Calculated properties

## bare bixbyite Y2O3(111), ligand transfer O* + MoF6 → O-MoF5* + F*, which hands F to a top Y atom (originally bonded to 5 O), 1.94 nm² cell
HSE06-D3(BJ)//r2SCAN+rVV10 results
remark: not checked against measurements
initial-state adsorption energy E_ads (negative values indicate binding): -3.30 eV

## a-In–Ga–Zn–O with cation ratio In:Ga:Zn = 1:2:1, O atom (bonded to 1 In and 3 Zn; 3.56 Å from the defect) at interstitial H (charge -1; as H on metal; nearest metals Ga at 1.6 Å, Zn at 2.2 Å, Zn at 2.6 Å, Ga at 3.1 Å and Ga at 3.2 Å)
LAK on r2SCAN geometries results
remark: such values missed their lab check; a learned potential made the glass; usually not the lowest form at this charge; includes a lasting rearrangement of the glass
electric quadrupole coupling constant C_Q of the O-17 nucleus: -2.07 MHz

## molybdenum mononitride [#62], O_i migration, O on the N site with that atom kicked out in the ground state, along the fastest diffusion direction, [010], at 1 bar O2, assuming a dilute solution and no compound formation
RPBE + harmonic transition-state theory on rescaled r2SCAN geometries and vibrations results
remark: not checked against measurements; the defect's cell may have distorted, which slightly raises its energy; the lowest interstitial has a host atom off its site, which may take a high barrier to reach; in the undisturbed crystal it would dissolve less, bind to vacancies much more strongly and perhaps move faster; the small cell strains the saddle, raising its energy; one saddle of the network is mostly a move of host atoms, with an assumed prefactor; one hop wasn't confirmed by a DFT saddle, so a barrier may be higher; a lower path may have been missed; reaching this path from the most stable site may cost more
base-10 logarithm of the permeability in atoms per meter per second at 100 °C: -32.5
base-10 logarithm of the permeability in atoms per meter per second at 400 °C: -10.3
base-10 logarithm of the permeability in atoms per meter per second at 800 °C: 0.1

## m-zirconium dioxide, tantalum–calcium defect pair (Ta_Zr–Ca_Zr), charge 0, spin 1/2, about C1 symmetry, nucleus: Zr with 7 O at 2.07 to 2.22 Å, 2.22 Å from the atom with the most spin
r2SCAN on HSE06 geometries results
remark: this charge is never the stable one
⁹¹Zr nuclear quadrupole coupling constant (NQCC): -29.5 MHz
local spin population from Voronoi analysis: -0.014 electrons